trigonal La2SiBr2 (P-3m1) was studied in r²SCAN+rVV10, where its formation energy per atom equals -1.63 eV/atom.